Computed values

At the r²SCAN+rVV10 level, P6/mmm YSi2(10-11) on C2/c Nb2O5(100) (remark: this method failed a lab check: work of separation) shows a work per unit area to separate the interface into two free surfaces of 1.07 J/m².

At the r²SCAN+rVV10 level, Nb(110) on KMgF3(110) (cubic perovskite structure) (remark: this method failed a lab check: a work of adhesion's change between two substrates) shows a reversible work per unit area to separate the interface into two free surfaces of 0.83 J/m², an adhesion energy Wad (capped at twice the metal's surface energy) of 0.83 J/m² and an equilibrium wetting angle θeq of 132 °.

At the r²SCAN+rVV10 level, Pm-3m NbIr3(100) on P-3m1 SrZn2P2(10-11) (remark: this method failed a lab check: work of separation) shows a work per unit area to separate the interface into two free surfaces of 2.64 J/m².

According to r²SCAN+rVV10, Fm-3m NiSi2(111) on I4/mcm Ta2Ni(211) has a work per unit area to separate the interface into two free surfaces of 4.09 J/m², a shortest film–substrate distance of 2.12 angstrom and a Φ(NiSi2) − Φ(Ta2Ni) of 0.17 eV.

At the r²SCAN+rVV10 level, YNbO4(22-1) with a KPrS2(0001) overlayer shows a work per unit area to separate the interface into two free surfaces of 0.28 J/m², a shortest film–substrate distance of 2.49 angstrom and an interface dipole barrier of -0.58 eV.

According to r²SCAN+rVV10, the MoN(10−11) (δ-MoN structure)–Zn(0001) interface has a reversible work per unit area to separate the interface into two free surfaces of 2.07 J/m², an adhesion energy Wad (capped at twice the metal's surface energy) of 1.15 J/m², an equilibrium wetting angle θeq of 0 ° and an interlayer distance at the interface of 2.06 angstrom.

According to r²SCAN+rVV10, BaZnF4(110) with a Sb2Te(0001) overlayer (remark: this method failed a lab check: work of separation) has a work per unit area to separate the interface into two free surfaces of 0.28 J/m².

According to r²SCAN+rVV10, I4/mcm Ta5Si3(211) on R-3m Pt2Te3(0001) has a work per unit area to separate the interface into two free surfaces of 1.40 J/m², a shortest film–substrate distance of 2.68 angstrom and a Φ(Ta5Si3) − Φ(Pt2Te3) of -0.33 eV.